At the RPBE level, LaYRu4Sb4 (C2/m) (-0.75% uniaxial strain along [001]) shows a D(E) averaged from about 0.2 eV below to about 0.2 eV above E_F of 0.470 states/eV per atom.